* bixbyite In2O3(001) capped with amorphous Al2O3, O atom (bonded to 2 Al at 1.84 to 1.96 Å and 1 In at 2.21 Å; 2.0 Å from the defect's centre; 0.5 Å into the amorphous Al2O3 from the interface) at an O vacancy (charge 0; 0.1 Å into the amorphous Al2O3 from the interface) in a stack: HSE06 ΔSCF (remark: atoms' shifts narrowly missed their lab check; one small model of the interface; includes a wider rearrangement of the stack; includes this model's interface dipole) core-level O 1s binding-energy shift (relative to the mean line inside the bixbyite In2O3 without the defect) 0.74 eV
* amorphous gallium zinc oxide with an atomic Ga:Zn ratio of 1:1, O atom (of a hydroxyl; neighbours Zn at 1.89 Å (which has 4 O), Zn at 1.98 Å (4 O); H at 0.970 Å; 0.97 Å from the defect) at interstitial H (charge -1; as a hydroxyl; nearest metals Zn at 2.4 Å, Zn at 2.4 Å, Zn at 2.6 Å, Zn at 2.7 Å and Zn at 3.2 Å): LAK ΔSCF on r2SCAN geometries (remark: a learned potential made the glass; metals trap two of the electrons; includes a lasting rearrangement of the glass; without the cell's charged background, about 0.2 eV higher per unit of positive charge) ΔEB(O 1s) with respect to the pristine-film O average 0.84 eV
* amorphous InGaZnO_x (In/Ga/Zn molar ratio 1/2/1), O atom (neighbours Ga at 1.82 Å (which has 3 O), Ga at 1.87 Å (4 O), In at 2.38 Å (5 O); 2.36 Å from the defect) at an O vacancy holding one H (charge +1; as H on metal; the missing O was bonded to 1 In and 2 Ga; nearest metals Ga at 1.9 Å, In at 2.1 Å, Ga at 2.4 Å, Zn at 2.8 Å and In at 3.6 Å): HSE06 ΔSCF on r2SCAN geometries (remark: not checked against measurements; a learned potential made the glass; without the cell's charged background, about 0.2 eV higher per unit of positive charge) ΔEB(O 1s) with respect to the pristine-film O average 0.80 eV
* amorphous HfO2 on amorphous Al2O3, O atom (bonded to 2 Al at 1.77 to 1.78 Å and 1 Hf at 2.04 Å; 3.7 Å from the defect's centre; 1.0 Å into the amorphous Al2O3 from the interface) at interstitial H (charge +1; 0.7 Å into the amorphous HfO2 from the interface) in a stack: HSE06 ΔSCF (remark: atoms' shifts narrowly missed their lab check; one small model of the interface; includes a wider rearrangement of the stack) core-level shift (CLS) of O 1s from its mean binding energy inside the pristine (defect-free) amorphous Al2O3 0.81 eV
* amorphous gallium zinc oxide with an atomic Ga:Zn ratio of 1:5, O atom (neighbours Zn at 1.80 Å (which has 3 O), Ga at 1.91 Å (4 O), Zn at 2.08 Å (4 O); 2.21 Å from the defect) at an O vacancy (charge +2; the missing O was bonded to 1 Ga and 3 Zn; nearest metals Ga at 2.0 Å, Zn at 2.1 Å, Zn at 2.6 Å, Zn at 2.7 Å and Ga at 3.2 Å): LAK ΔSCF on r2SCAN geometries (remark: not checked against measurements; a learned potential made the glass; without the cell's charged background, about 0.2 eV higher per unit of positive charge) ΔEB(O 1s) with respect to the pristine-film O average 0.91 eV
* amorphous InGaZnO_x (In/Ga/Zn molar ratio 3/1/2), O atom (neighbours Zn at 1.98 Å (which has 5 O), In at 2.06 Å (5 O), In at 2.18 Å (5 O); 3.78 Å from the defect) at an O vacancy with one H 4.4 Å away (charge -1; as H on metal; the missing O was bonded to 3 In; the metals nearest to the vacant site are In at 1.5 Å, In at 2.2 Å, Ga at 2.5 Å, In at 2.7 Å and In at 3.5 Å): LAK ΔSCF on r2SCAN geometries (remark: not checked against measurements; a learned potential made the glass; it may ionize in a larger cell; metals trap two of the electrons, and in HSE06 such forms are almost never as stable as charge +1; includes a lasting rearrangement of the glass; without the cell's charged background, about 0.2 eV higher per unit of positive charge) ΔEB(O 1s) with respect to the pristine-film O average -0.92 eV
* amorphous InGaZnO_x (In/Ga/Zn molar ratio 3/2/1), O atom (of a hydroxyl; neighbours Ga at 1.88 Å (which has 4 O), Zn at 2.07 Å (5 O); H at 0.969 Å; 0.97 Å from the defect) at interstitial H (charge +1; as a hydroxyl; nearest metals Ga at 2.4 Å, Zn at 2.5 Å, Ga at 2.8 Å, Zn at 2.9 Å and Ga at 3.1 Å): LAK ΔSCF on r2SCAN geometries (remark: a learned potential made the glass; without the cell's charged background, about 0.2 eV higher per unit of positive charge) ΔEB(O 1s) with respect to the pristine-film O average 1.74 eV
* hydroxyl-covered wurtzite-type ZnO(0001) bearing 5.6 bridge-bonded OH groups per square nanometer, O atom (in C9H21O3Ti; bonded to C and Ti, and to Zn of the surface) of the adsorbed product of the step O-H* + Ti(OiPr)4 → O-Ti(OiPr)3* + iPrOH, coverage 0.92 per nm²: r2SCAN ΔSCF on r2SCAN+rVV10 geometries (remark: not checked against measurements; the slab has an unscreened polarization field; the product may have lower forms) core-level O 1s binding-energy shift relative to O bonded to C and Ti in gaseous Ti(OiPr)4 -2.22 eV, initial-state part of the O 1s shift (relative to O bonded to C and Ti in gaseous Ti(OiPr)4) -1.29 eV, final-state (screening) part of the O 1s shift (relative to O bonded to C and Ti in gaseous Ti(OiPr)4) -0.93 eV